formula & space group & functional & result \\
\hline
orthorhombic La3Pt2Ga9 & Immm & r²SCAN & energy of formation -0.77 eV/atom \\
Sc4GeSiC & Cmcm & r²SCAN & electrons per atom (filled shells, Si 3p) 3.5; band centre from the Fermi level (filled shells, Si 3p) -2.18 eV; electrons per atom (filled shells, C 2p) 3.4; band centre from the Fermi level (filled shells, C 2p) -2.94 eV \\
orthorhombic Ba2SrCa & Pmmm & r²SCAN & width of hyperbolic range 0.00 eV; mean interband ε2 from 800 to 2500 nm 23 \\
orthorhombic NbW2Mo & Immm & r²SCAN & colour CIELAB (L*) 80; colour CIELAB (a*) 2; colour CIELAB (b*) 2; colour CIELAB (C*) 2 \\